Computed values

| compound | space group | case | method | remark | result | measured |
|---|---|---|---|---|---|---|
| orthorhombic NiGe | Pnma | - | r²SCAN | - | D_calc 8.21 g cm⁻³; decomposition energy (negative if stable) -38 meV atom⁻¹; cohesive energy 4.52 eV per atom; electronic density of states at the Fermi level N(EF) 0.29 per eV per atom | - |
| triclinic Ba₂SiTe₂S₂ | P1̄ | - | r2SCAN+rVV10 | - | ΔEf -1.6 eV per atom | - |
| cubic SnGaNb₆ | Pm3̄ | (100) facet | r²SCAN | on the Nb side of (100), next to Nb | final-state energy for H₂O dissociation onto adjacent sites (r2SCAN) -2.39 eV | - |
| rhombohedral Co₇Mo₆ | R3̄m | (101̄4) facet | r²SCAN | - | E_vac − EF 4.3 eV | - |
| monoclinic Mo₃Sm₂O₁₂ | - | - | r²SCAN | - | bulk modulus 76 GPa | - |
| Na2Lu2B2TeO10 | P21/c | (010) surface | band alignment in G0W0 (on r2SCAN's bands) | - | IP (G0W0, most stable surface) 7.66 eV; depth of the G0W0 quasiparticle conduction band edge below the vacuum level 1.46 eV | - |
| orthorhombic Al₂Au₆Cu | Fmmm | (001) facet | r2SCAN+rVV10 | - | E_vac − EF 4.8 eV | - |
| tsumoite (BiTe) | - | - | r2SCAN+rVV10 | - | D_calc 7.96 g cm⁻³; decomposition energy (negative if stable) 4 meV atom⁻¹; cohesive energy 2.73 eV per atom; electronic density of states at the Fermi level N(EF) 0.02 per eV per atom | density 8.16 g/cm³ (tsumoite, hexagonal) |
| rhombohedral Nb₇TaLi₈O₂₄ | R3 | Al dopant on a Ta site (Al_Ta) | the study of a defect (r2SCAN, along one configuration coordinate) | - | full width at half-maximum (FWHM) of the defect-related PL band at 300 K 0.89 eV; Huang-Rhys factor of the defect 15.9 | - |
| CsClF2 | R-3m | - | r2SCAN+rVV10 | - | D_calc 4.07 g cm⁻³; decomposition energy (negative if stable) -82 meV atom⁻¹; cohesive energy 2.87 eV per atom | - |
| hexagonal InMg₂N | P6₃/mmc | (0001) facet | r²SCAN | on the Mg side of (0001), nearest to Mg | r²SCAN barrier height Eb for dissociative chemisorption of gaseous H₂ 0.917 eV; final-state energy for H₂ dissociation onto adjacent sites (r2SCAN) -0.77 eV; ETS(H₂ dissociation, r²SCAN) 0.92 eV | - |
| orthorhombic AlNaP₂S₆ | Fdd2 | - | r²SCAN | - | theoretical Eg 3.1 eV | - |